Computed values

We ran r2SCAN+D3(BJ)-ATM on the (100) surface of InTaO4 in Cmmm (16.9 Å film) and found that its electron affinity is 6.1 eV. When the (010) ordered PbS$_{0.75}$Se$_{0.25}$ surface in P2$_1$/m, monoclinic (film thickness 8.4 Å) is calculated with DFT (r2SCAN), the electron affinity is 3.1 eV. When the (100) Cs$_2$VF$_4$ surface in I4/mmm, tetragonal (film thickness 6.3 Å) is calculated with hybrid DFT (HSE06) (remark: not the ground state), the electron affinity is 0.9 eV. When the (010) RbBr$_2$Cl surface in Cm, monoclinic (film thickness 12.8 Å) is calculated with DFT (r2SCAN), the electron affinity is 4.3 eV. We ran r2SCAN+D3(BJ) on a neutral Te vacancy (site 2 of 3) in a sheet of Sb6STe8 (30-atom cell) (remark: doubtful) and found that its electron affinity is 4.4 eV. We ran SG4 on the (100) PbSn$_4$Se$_5$ surface in C2/m, monoclinic (film thickness 12.2 Å) (remark: doubtful: the cells may differ in a second way, such as a distortion that only some of them made, so their differences needn't come from the stated change) and found that its electron affinity is 4.1 eV. We ran DFT (r2SCAN) on a neutral S-on-P antisite defect in a sheet of AuPS$_2$ (32-atom supercell) (remark: doubtful) and found that its electron affinity is 5.3 eV. When the (11$\bar{2}$0) MgCd$_2$STe$_2$ surface in P3m1, trigonal (film thickness 8.8 Å) is calculated with hybrid DFT (HSE06), the electron affinity is 3.7 eV. We ran r2SCAN+rVV10 on the (010) surface of Ba2CoB2O6 in C2/m (7.9 Å film) (remark: not the ground state) and found that its electron affinity is 2.8 eV. We ran DFT (r2SCAN) on the (001) surface of CsKO in C2/m (6.8 Å film) and found that its electron affinity is 0.9 eV. We ran hybrid DFT (HSE06) on a neutral Si vacancy (site 3 of 3) in a sheet of silicon arsenide (36-atom supercell) and found that its electron affinity is 4.6 eV. When the (11$\bar{2}$0) LiVSe$_2$ surface in R3m, rhombohedral (film thickness 16.8 Å) is calculated with DFT (r2SCAN), the electron affinity is 4.3 eV. We ran DFT (r2SCAN) on the (11$\bar{2}$0) ordered Ca$_2$NBr$_{0.5}$I$_{0.5}$ surface in R$\bar{3}$m, rhombohedral (film thickness 3.7 Å) and found that its electron affinity is 1.6 eV. When the (100) NaCoF$_3$ surface in Pnma, orthorhombic (film thickness 8.4 Å) is calculated with hybrid DFT (HSE06) (remark: not the ground state), the electron affinity is 2.3 eV. We ran DFT (PBEsol) on a neutral Se vacancy in a sheet of SiSbSe$_3$ (30-atom supercell) and found that its electron affinity is 4.5 eV. We ran DFT (PBEsol) on the (11$\bar{2}$0) InGa$_2$B$_2$P$_5$ surface in R3m, rhombohedral (film thickness 7.3 Å) and found that its electron affinity is 4.5 eV. We ran DFT (PBEsol) on the (010) surface of Ag2SiSeTe2 in Cmc21 (7.4 Å film) and found that its electron affinity is 4.1 eV. When a sheet of Bi5SbSe3Te6 in Cm (1 layer) is calculated with r2SCAN+D4 (remark: doubtful), the electron affinity is 4.6 eV. We ran DFT (LDA) on a 2D form of silver chromium thiophosphate in P2/c, monoclinic (number of layers: 2) (remark: not the ground state) and found that its electron affinity is 5.2 eV. When a 2D form of ordered HfS$_{1.5}$Te$_{0.5}$ in C2/m, monoclinic (number of layers: 3) is calculated with HSE06+D3, the electron affinity is 4.9 eV. We ran DFT (PBEsol) on the (010) potassium hexafluoroarsenate surface in C2/m, monoclinic (film thickness 7.7 Å) and found that its electron affinity is 4.0 eV. When a sheet of Pt3TeS4Se is calculated with TASK (remark: doubtful), the electron affinity is 3.6 eV. When the (100) ordered Cd$_{0.2}$Zn$_{0.8}$S$_{0.4}$Se$_{0.6}$ surface in Imm2, orthorhombic (film thickness 3.9 Å) is calculated with DFT (PBEsol), the electron affinity is 3.5 eV. We ran DFT (PBEsol) on a (001) slab of Tl$_2$ZrBr$_6$ (approximately 12 Å thick, indexed in the ordered unit cell, with I on the outermost Br sites) and found that its electron affinity is 4.0 eV.